DFT results

| Crystal | Space group | Case | Functional | Remark | Result |
|---|---|---|---|---|---|
| rhombohedral germanium telluride (112̄0) surface | - | d_slab = 8.3 Å | PBEsol | - | calculated smallest direct gap 0.672 eV |
| Mg₃SeTe₂ | Imm2 | zinc substituting for magnesium (next to 1 Se and 3 Te), 1-in-15 replacement | PBEsol | - | lattice constant a 4.422 Å; lattice constant b 13.26 Å; lattice constant c 6.230 Å; mean distance from the doped site to its 4 nearest neighbours 2.602 Å; change in volume per atom -1.086 % |
| PdSeS | P21/c | - | PET-MAD-S 1.6 (machine-learned potential) | doubtful: it relaxed to a cell whose proportions differ from the given one's by over 8% | bulk modulus 31 GPa |
| Ta2NbAl9 | C2/m | - | PBE | - | calculated band gap 0.0 eV |